Ba4Nd2Cu5TaO14(0 1 0) slab (Pmm2); r2SCAN meta-GGA; specific surface energy: 0.9 J/m^2
NaCl-type scandium monoxide(3 1 1) slab; r2SCAN meta-GGA; specific surface energy: 1.2 J/m^2